| formula | symmetry | method | remark | me* [m_0] |
|---|---|---|---|---|
| beryllium cadmium mercury telluride (BeCdHg₂Te₄) | P-42m | revTPSS | - | 0.06 |
| strontium indium oxide (Sr₃In₄O₉) | R32 | PBEsol | - | 0.29 |
| rubidium magnesium phosphide (RbMgP) | P4/nmm | r2SCAN | - | 0.21 |
| Al₂Ga₂PSbAs₂ | Fmm2 | r2SCAN | - | 0.15 |
| hafnium tin titanium oxide (Hf₂SnTiO₈) | Cmm2 | PBEsol | - | 0.91 |
| ZnPb₃S₃Se | P3m1 | PBEsol | - | 0.48 |
| Na₆OS₂ | P-3m1 | PBEsol | - | 0.25 |
| InYO₂S | P4mm | vdW-DF3-opt2 | - | 0.24 |
| ZnSrSbH | P3m1 | PBEsol | - | 0.23 |
| Be2ZnCdSe4 | Pm | PBEsol | - | 0.17 |
| SrTaNO2 | Ima2 | LDA | - | 0.46 |
| cesium sodium hafnium telluride (Cs₂Na₂HfTe₄) | C222 | r²SCAN+D3(BJ) | doubtful | 1.39 |
| Ba₂BO₃Br | P321 | r2SCAN | - | 0.52 |
| lutetium tantalate | I4₁/a | PBEsol | doubtful | 1.92 |
| rubidium scandium oxide (RbScO₂) | P4/nmm | PBEsol | doubtful | 1.02 |
| ZnCd₅Se₃Te₃ | P3m1 | r2SCAN | - | 0.10 |